Calculated properties

| Compound | Symmetry | System | Functional | Remark | Result |
|---|---|---|---|---|---|
| Mo interstitial in a-MgAl₂O₄ | - | q = 0, ensemble mean over amorphous models, lowest-energy site in each | r2SCAN | a learned potential made the glass | Bader charge of Mo 0.08 e; spin moment of the whole cell (N↑ − N↓) 2 μ_B |
| an extra Mo atom in amorphous ZrSiO4 | - | charge +4, mean over cells' lowest sites | r2SCAN | a learned potential made the glass | Bader charge of Mo 2.29 e; spin moment of the whole cell (N↑ − N↓) 1 μ_B |
| bare Mo(110) surface | - | surface Mo atom (bonded to 10 Mo, and to C of the adsorbate; level with the adsorbate-free surface's top heavy atom; one of 3 alike) beside intact adsorbed CH3, coverage 0.89 × 10¹⁴ cm⁻² | r2SCAN on r2SCAN+rVV10 geometries | - | ground-state Bader charge of Mo 0.13 e; final-state partial charge on Mo from Bader analysis, including the charge of the core hole -0.31 e; peak-to-peak variation of the initial-state molybdenum 3d5/2 shift among like atoms 0.06 eV |
| 2H-MoS2 | P63/mmc | Cl on S's site next to N on S's site, 2H polytype, at the measured lattice, charge 0, atom: Mo with 1 N at 2.00 Å, 4 S at 2.40 Å and 1 Cl at 2.52 Å, 2.0 Å from the defect | r2SCAN | - | ground-state Bader charge of Mo 1.42 e; change in Mo Bader charge relative to the perfect crystal 0.16 e |
| tantalum nitride | P6̄m2, #187 | (101̄0) cleavage with Mo replacing Ta atoms at the fracture plane, WC-type structure, 2.95 Mo per nm² or 1 per 4 primitive cells of the plane, neutral cell, cut between atomic planes 1.70 Å apart, with N outermost on one side and Ta on the other, with Mo in the crystal before cleaving | r2SCAN | r2SCAN probably overstates the clean faces' magnetism | Bader charge on Mo 1.12 e; d_min(Mo-N) 2.225 Å; expansion perpendicular to the sheet -0.02 Å |
| an extra Mo atom in amorphous Y2O3 | - | charge 0, mean over cells | r2SCAN | a learned potential made the glass; a saddle is unconfirmed | q_Bader(Mo) at the migration saddle 0.51 e; M_tot (migration transition state) 2 μ_B; nearest-neighbour distance of Mo at the migration saddle point 2.12 Å; glass strain energy at the top of the migration barrier 1.04 eV |
| uncovered (100) face of Si₀.₅Ge₀.₅, reconstructed into asymmetric dimers with primitive (2×2) periodicity | - | Mo atom (in C5MoO5; bonded to 5 C, and to Si and Ge of the surface) of reacted Mo(CO)6 (split into C5MoO5 (on Ge and Si) and CO (on Si)), coverage 0.82 × 10¹⁴ cm⁻² | r2SCAN on r2SCAN+rVV10 geometries | one random arrangement of the alloy; other products may be lower | ground-state Bader charge of Mo 1.25 e; final-state partial charge on Mo from Bader analysis, including the charge of the core hole 0.89 e; core-hole-induced increase in the adsorbate's Bader electron count (overestimates CT) 0.52 |